Calculated properties

Formula; Case; Method; Remark; Result
wurtzite Al0.75Sc0.25N with Mg on 8.33% of the cation sites and Hf on 8.33% of the cation sites; stress-free, one quasi-random Al28Sc12Hf4Mg4N48 cell, single domain; PBEsol; not checked against measurements; "C11 280 GPa; C12 145 GPa; C13 132 GPa; C33 163 GPa; C44 95 GPa"
Y-substituted polar orthorhombic HfO2 with Y on 6.25% of cation sites and 1.56% of the O sites vacant to compensate it; (111) film at +2% biaxial strain, one quasi-random Hf30Y2O63 cell, single domain, axis 1 the long one and 3 along the polarization as counted from fluorite; LDA; not checked against measurements; "C11 345 GPa; C22 385 GPa; C33 382 GPa; C23 122 GPa; C13 104 GPa; C12 131 GPa"
Be-substituted polar orthorhombic Hf0.5Zr0.5O2 with Be on 3.12% of cation sites and 1.56% of the O sites vacant to compensate it; (111) film at +2% biaxial strain, one quasi-random Zr16Hf15BeO63 cell, single domain, axis 1 the long one and 3 along the polarization as counted from fluorite; r2SCAN+rVV10; not checked against measurements; "C11 289 GPa; C22 376 GPa; C33 370 GPa; C23 115 GPa; C13 80 GPa; C12 108 GPa"
Ca-doped wurtzite ZnO with Ca on 41.7% of cation sites; stress-free, one quasi-random Zn28Ca20O48 cell, single domain; PBEsol; not checked against measurements; "C11 149 GPa; C12 101 GPa; C13 92 GPa; C33 92 GPa; C44 34 GPa"
polar orthorhombic (Pca21) ZrO2 with Pb on 6.25% of the cation sites and compensating vacancies on 3.12% of the O sites; stress-free, one quasi-random Zr30Pb2O62 cell, single domain, axis 1 the long one and 3 along the polarization as counted from fluorite; PBEsol; not checked against measurements; "C11 323 GPa; C22 317 GPa; C33 314 GPa; C23 106 GPa; C13 95 GPa; C12 120 GPa"
polar orthorhombic (Pca21) HfO2 with Y on 6.25% of the cation sites and Ta on 6.25% of the cation sites; (001) film at +2% biaxial strain, one quasi-random Hf28Y2Ta2O64 cell, single domain, axis 1 the long one and 3 along the polarization as counted from fluorite; LDA; not checked against measurements; "C11 316 GPa; C22 385 GPa; C33 356 GPa; C23 118 GPa; C13 95 GPa; C12 107 GPa"
polar o-ZrO2 co-doped on the cation sublattice with Ba (3.12%) and Nb (6.25%); stress-free, one quasi-random Zr29Nb2BaO64 cell, single domain, axis 1 the long one and 3 along the polarization as counted from fluorite; HSE06; not checked against measurements; "C11 292 GPa; C22 370 GPa; C33 359 GPa; C23 121 GPa; C13 79 GPa; C12 112 GPa"
polar o-ZrO2 co-doped on the cation sublattice with Sc (9.38%) and V (9.38%); stress-free, one quasi-random Zr26Sc3V3O64 cell, single domain, axis 1 the long one and 3 along the polarization as counted from fluorite; PBEsol; not checked against measurements; "C11 275 GPa; C22 324 GPa; C33 336 GPa; C23 115 GPa; C13 79 GPa; C12 99 GPa"